DFT results

crystal & space group & case & theory & remark & density of states within about 0.2 eV of the Fermi level [states/eV per atom] \\
\hline
CaHfLi2Sn4 & P4/mmm & on the lattice of CaHfAg2Sn4 & rev-vdW-DF2 & doubtful & 0.383 \\